{"formula": "(11-20) ordered Sn0.5Ge0.5 surface", "sg": "R-3m", "case": "8.6-Å-thick slab passivated with hydrogen", "xc": "DFT (LDA)", "remark": "doubtful: it includes the strain energy of another functional's geometry", "surface energy relative to the bulk and H2 molecules [J/m²]": 0.248}
{"formula": "(0001) hexagonal close-packed Rh surface", "case": "thickness t = 15.2 Å", "xc": "DFT (LDA)", "density of states within about 0.2 eV of the Fermi level [states/eV per atom]": 1.751}